Computed values

1. ScInAl2N4 in P4mm: GGA-PBEsol (remark: doubtful) average electronic part of the relative permittivity 8.309, isotropically averaged refractive index n(λ → ∞) 2.883
2. Nb2BAs in P6_3/mmc: GGA-PBEsol second-order elastic constant C33 369.4 GPa, second-order elastic constant C44 200.0 GPa, νH 0.235, polycrystalline longitudinal elastic wave velocity vl 7.014 km s⁻¹, polycrystalline shear wave velocity 4.129 km s⁻¹, ΘD (elastic) 558.0 K